Compound, System, Functional, Remark, "Core-level Cl 2p3/2 binding energy (from the vacuum level of the adsorbate-free surface, calibrated to one measured line) [eV]"
"ZrO₂(1̄11) (monoclinic, hydroxylated, bridging OH at 4.5 nm⁻²)", "Cl atom (bonded to Mo; one of 2 alike) of intact adsorbed MoOCl4, 0.75 nm⁻² coverage", r2SCAN ΔSCF on r2SCAN+rVV10 geometries, "its lab check passed, but had no case like this; a bond of the surface opens", 202.84